First-principles data

Crystal  Space group  Case  Theory  Remark  Result  experimental value
Mg2Pb2Se3Te  Cm  -  PET-OMAD-S (machine-learned potential)  -  shear modulus (Hill average) 25.50 GPa; Young's modulus (Hill average) 64.62 GPa; Poisson's ratio (Hill average) 0.267; longitudinal speed of sound in a polycrystal 3.460 km/s; transverse speed of sound in a polycrystal 1.950 km/s; elastic Debye temperature 219.1 K  -
SnCd4Se5  I-4  +3% biaxial strain in the (001) plane  r2SCAN meta-GGA  -  calculated smallest direct gap 1.703 eV  -
ZrTe2  R-3m  +0.5% biaxial strain in the (0001) plane  DFT-LDA  -  volume 30.0 Å³/atom  -
Ti₃Al  P6₃/mmc, No. 194  -  RPA@r2SCAN  -  energy of formation -0.28 eV/atom  formation enthalpy -23.5 kcal/mol (298 K)
GaAlN2  R-3m  at 8 GPa  HSE06 hybrid DFT  -  calculated band gap 4.06 eV  -
In₆P₅As  C222, No. 21  -  HSE06 hybrid DFT  -  calculated smallest direct gap 1.177 eV  -
TiAuGa₂  P4/mmm, No. 123  -  DFT (PBEsol)  without LO-TO splitting  top optical phonon 250 cm-1  -
Fr₃CsPt₂H₄  Amm2, No. 38  -  r2SCAN meta-GGA  -  mean distance from Cs to its 5 nearest neighbours 3.199 Å  -
NbTaV  Imma, No. 74  -  PBEsol+DMFT  -  largest lasting moment of a d shell in the paramagnet 0.279 μB; largest instantaneous moment of a d shell 1.884 μB; mass enhancement of the quasiparticles 1.170  -
Ru₂AlSi  Fm3̄m, No. 225  -0.5% uniaxial strain along [110]  HSE06 hybrid DFT  -  calculated band gap 0.00 eV  -
Mg₅HgS₂Te₄  P3m1, No. 156  -  r2SCAN meta-GGA  -  energy of formation -1.06 eV/atom  -
Ni5SiAs  P4/mmm  on the lattice of Ni5GaAs  HSE06 hybrid DFT  -  calculated band gap 0.00 eV  -
ordered Mg₀.₂₅Cd₀.₇₅S  I4̄2m, No. 121  -  HSEsol  -  highest zone-centre vibration of the computed cell 346.0 cm⁻¹  -
PdPbF₆  R3̄m, No. 166  -  DFT (PBEsol)  -  bulk modulus 62 GPa  -
HgGeF6  R-3  -  r2SCAN meta-GGA  -  elastic Debye temperature 208.9 K  -
RbZnSb  P6̄m2, No. 187  -  PET-OMat-S (machine-learned potential)  -  elastic constant C44 8.16 GPa; Poisson's ratio (Hill average) 0.216; longitudinal speed of sound in a polycrystal 3.182 km/s; transverse speed of sound in a polycrystal 1.916 km/s; elastic Debye temperature 193.0 K  -